We ran harmonic transition-state theory on RPBE//rev-vdW-DF2 on the reaction SiH2N(C(CH3)(NCH3))(CH3)* → SiHN(C(CH3)(NCH3))(CH3)* + H* on Ru(0001) and found that its log10 of the reverse reaction rate per site in s⁻¹ at unit coverages and 300 °C is 11.6.
When the reaction MoCp2Cl* + Al(CH3)3Cl* → Mo(CH3)Cp2Cl* + Al(CH3)2Cl* on Mo(110) is calculated with harmonic transition-state theory on optB88-vdW//rev-vdW-DF2 (remark: the same calculation in rev-vdW-DF2 missed its lab check on barriers; close to its periodic image, so may depend on the cell's size; the barrier may be far too high, as the path may not begin at the reactant's lowest pose; only an estimate, as no saddle converged), the log10 of the reverse reaction rate per site in s⁻¹ at unit coverages and 300 °C is -12.9.
When the reaction SiF3CH3* → SiF2CH3* + F* on Si-terminated tetragonal MoSi2(112) precovered with 14.5 F per nm² (1.24 nm² cell) is calculated with harmonic transition-state theory on optB88-vdW//rev-vdW-DF2 (remark: the same calculation in rev-vdW-DF2 missed its lab check on clean surfaces' barriers; the surface itself rearranges; the layer rearranges into a higher form than its reference, and a lower one may exist; an adsorbed state may be short-lived; the layer has a lower arrangement that the search missed; counts from the reactant's rearranged layer; the top may be too high, as its layer is in a higher form than the reactant's; may include a further rebuilding of the surface), the log10 of the reverse reaction rate per site in s⁻¹ at unit coverages and 300 °C is 2.2.
When the reaction SiN(CH3)2* → N(CH3)2* + Si* on Si-terminated tetragonal WSi2(112) is calculated with harmonic transition-state theory on rev-vdW-DF2 (remark: this method missed its lab check on barriers; no saddle, as the path falls straight to the products), the log10 of the reverse reaction rate per site in s⁻¹ at unit coverages and 300 °C is 8.0.